Simulation summary

r2SCAN meta-GGA gives Hf2NbMo3 (R-3m, rhombohedral) a D(E) averaged from about 0.2 eV below to about 0.2 eV above E_F of 0.559 states/eV per atom, an arithmetic mean of the Voigt and Reuss shear moduli of 68.19 GPa, an E_Hill of 182.8 GPa, an elastic stiffness coefficient c11 of 292.5 GPa, an elastic stiffness coefficient c12 of 152.6 GPa and an elastic stiffness coefficient c13 of 135.1 GPa.
r2SCAN+D3(BJ)-ATM gives W2N3 (P6_3/mmc, hexagonal) (+3.6% axial strain in the [0001] direction) a D(E) averaged from about 0.2 eV below to about 0.2 eV above E_F of 0.357 states/eV per atom, an E_strained − E_unstrained of 2.775 meV atom⁻¹ and a longitudinal stress in uniaxial tension (+) or compression (−) of 1.814 GPa.